DFT results

Formula  System  Functional  Remark  Effective coordination number averaged over Ca sites  Mean distance from Ca to its bonded neighbours [Å]  Average Bader charge of Ca [e]  Distance from the O vacancy to the nearest Ca atom [Å]  Bond-vector change averaged over bonds far from the dopants [Å]
unsupported 6-cation-layer ZrO2 (001) slab cleaved from the monoclinic P21/c phase  2 × 1 lateral supercell, no passivation, Ca_Zr ×1 and V_O ×1 per 54 Å² cell, dopants in the outermost cation plane  r2SCAN+rVV10  not checked against measurements  4.0  2.290  1.60  2.33  0.04